amorphous In-Ga-Zn oxide (In:Ga:Zn = 2:3:1), In atom (neighbours O at 2.05, 2.06, 2.14, 2.24, 2.48 and 2.55 Å; nearest metal Ga at 3.05 Å; 2.73 Å from the defect) at interstitial H (charge +1; as a hydroxyl; nearest metals Zn at 2.3 Å, Ga at 2.6 Å, In at 2.6 Å, In at 2.7 Å and Ga at 2.9 Å) by HSE06 on r²SCAN geometries (remark: such values missed their lab check, which had only other elements; a learned potential made the glass) → ¹¹⁵In quadrupolar coupling constant C_Q 189 MHz, electric-field-gradient (EFG) asymmetry η 0.64
amorphous In-Zn oxide (In:Zn = 5:1), In atom (neighbours O at 2.07, 2.14, 2.16 and 2.33 Å; H at 1.81 Å; nearest metal Zn at 3.30 Å; 1.81 Å from the defect) at an O vacancy holding two H (charge +2; as one H on metal and a hydroxyl; the missing O was bonded to 3 In; nearest metals In at 1.9 Å, In at 2.2 Å, In at 2.7 Å, In at 3.1 Å and In at 3.3 Å) by r²SCAN (remark: such values missed their lab check, which had only other elements; a learned potential made the glass) → ¹¹⁵In quadrupolar coupling constant C_Q 155 MHz, electric-field-gradient (EFG) asymmetry η 0.16
amorphous In-Zn oxide (In:Zn = 2:1), In atom (with a share of the trapped electrons; neighbours O at 2.11, 2.14, 2.17 and 2.19 Å; nearest metal In at 2.92 Å; 4.39 Å from the defect) at interstitial H (charge -1; as a hydroxyl; nearest metals Zn at 2.5 Å, Zn at 2.6 Å, Zn at 2.6 Å, In at 2.7 Å and In at 2.8 Å) by HSE06 on r²SCAN geometries (remark: such values missed their lab check, which had only other elements; a learned potential made the glass; it may ionize in a larger cell; metals trap two of the electrons, and in HSE06 such forms are almost never as stable as charge +1) → ¹¹⁵In quadrupolar coupling constant C_Q 146 MHz, electric-field-gradient (EFG) asymmetry η 0.32
a-In–Ga–Zn–O with cation ratio In:Ga:Zn = 3:2:1, In atom (bonded to 5 O at 2.11 to 2.17 Å), pristine structure from quench run 8 by LAK on r²SCAN geometries (remark: such values missed their lab check, which had only other elements; a learned potential made the glass) → ¹¹⁵In quadrupolar coupling constant C_Q 209 MHz
In-Ga-O in the amorphous phase (In:Ga at. ratio 2:1), In atom (bonded to 7 O; to 6 O without the defect; 3.96 Å from the defect) at an O vacancy (charge 0; the missing O was bonded to 2 In and 2 Ga; nearest metals In at 1.8 Å, Ga at 1.8 Å, In at 2.1 Å, Ga at 2.3 Å and Ga at 3.7 Å) by LAK on r²SCAN geometries (remark: such values missed their lab check, which had only other elements; a learned potential made the glass) → ¹¹⁵In quadrupolar coupling constant C_Q -174 MHz
a-In–Ga–Zn–O with cation ratio In:Ga:Zn = 10:1:1, In atom (bonded to 5 O; 3.70 Å from the defect) at an O vacancy holding one H (charge +1; as H on metal; the missing O was bonded to 3 In and 1 Ga; nearest metals Ga at 1.9 Å, In at 2.3 Å, In at 2.5 Å, In at 2.8 Å and In at 3.5 Å) by r²SCAN (remark: such values missed their lab check, which had only other elements; a learned potential made the glass) → ¹¹⁵In quadrupolar coupling constant C_Q 180 MHz, electric-field-gradient (EFG) asymmetry η 0.33
In2O3 (amorphous), In atom (bonded to 6 O at 2.14 to 2.24 Å), pristine structure from quench run 7 by r²SCAN with semicore states (remark: such values missed their lab check, which had only other elements; a learned potential made the glass) → ¹¹⁵In quadrupolar coupling constant C_Q 134 MHz
In-Ga-O in the amorphous phase (In:Ga at. ratio 3:1), In atom (bonded to 7 O at 2.18 to 2.58 Å), pristine structure from quench run 7 by LAK on r²SCAN geometries (remark: such values missed their lab check, which had only other elements; a learned potential made the glass) → ¹¹⁵In quadrupolar coupling constant C_Q 122 MHz
In-Zn-O in the amorphous phase (In:Zn at. ratio 1:2), In atom (bonded to 6 O; 2.25 Å from the defect) at an O vacancy with two H 4.1 and 4.2 Å away (charge 0; as two H on metals; the missing O was bonded to 4 In; the metals nearest to the vacant site are In at 2.3 Å, In at 2.6 Å, In at 2.6 Å, In at 2.8 Å and Zn at 3.0 Å) by HSE06 on r²SCAN geometries (remark: such values missed their lab check, which had only other elements; a learned potential made the glass) → ¹¹⁵In quadrupolar coupling constant C_Q -140 MHz
In-Ga-O in the amorphous phase (In:Ga at. ratio 1:2), In atom (bonded to 6 O at 2.02 to 2.51 Å), pristine structure from quench run 5 by r²SCAN with semicore states (remark: such values missed their lab check, which had only other elements; a learned potential made the glass) → ¹¹⁵In quadrupolar coupling constant C_Q -299 MHz
In-Zn-O in the amorphous phase (In:Zn at. ratio 1:1), In atom (neighbours O at 2.10, 2.11, 2.12, 2.15 and 2.17 Å; nearest metal Zn at 3.09 Å; 2.48 Å from the defect) at an O vacancy (charge +2; the missing O was bonded to 3 In and 1 Zn; nearest metals In at 2.0 Å, Zn at 2.2 Å, In at 2.4 Å, In at 2.5 Å and In at 3.5 Å) by r²SCAN (remark: such values missed their lab check, which had only other elements; a learned potential made the glass) → ¹¹⁵In quadrupolar coupling constant C_Q 173 MHz, electric-field-gradient (EFG) asymmetry η 0.66
In-Zn-O in the amorphous phase (In:Zn at. ratio 1:3), In atom (bonded to 4 O; 3.84 Å from the defect) at an O vacancy (charge +2; the missing O was bonded to 4 Zn; nearest metals Zn at 1.8 Å, Zn at 1.9 Å, Zn at 2.0 Å, Zn at 2.1 Å and Zn at 3.0 Å) by r²SCAN (remark: such values missed their lab check, which had only other elements; a learned potential made the glass) → ¹¹⁵In quadrupolar coupling constant C_Q 200 MHz, electric-field-gradient (EFG) asymmetry η 0.67